Simulation summary

sodium thioantimonate in No. 217, at 0.5 GPa
functional: r²SCAN
effective mass of electrons: 0.86 m_0

BST50 in No. 6, +0.8% biaxial strain in the (100) plane
functional: rVV10
effective mass of electrons: 0.63 m_0

Pb2Se2VO8Cl in P21
functional: GGA-PBEsol
effective mass of electrons: 2.07 m_0

Mg3CdZn2S6 in No. 156, on the lattice of Mg3CdZn2Se6
functional: GGA-PBEsol
effective mass of electrons: 0.17 m_0

ScGa2AlSe6 in R3
functional: r²SCAN
remark: doubtful
effective mass of electrons: 0.44 m_0

PbHgSe2, 2D sheet, +0.75% biaxial strain in its plane
functional: r²SCAN
effective mass of electrons: 0.06 m_0

zinc silicate in No. 122
functional: GGA-PBE
effective mass of electrons: 0.32 m_0

In4Te2SeS in P3m1, -4.5% biaxial strain in the (0001) plane
functional: PBE+D3(BJ)
effective mass of electrons: 0.09 m_0

CsRbPb2Br6 in No. 123
functional: GGA-PBE
effective mass of electrons: 0.21 m_0

Zn2Cd4SeTe5 in No. 25, +0.8% biaxial strain in the (010) plane
functional: DFT-LDA
effective mass of electrons: 0.05 m_0

Y2SiWO8 in No. 82
functional: SCAN
effective mass of electrons: 2.16 m_0

InAlO3 in No. 194, +2% biaxial strain in the (10-10) plane
functional: GGA-PBE
effective mass of electrons: 0.25 m_0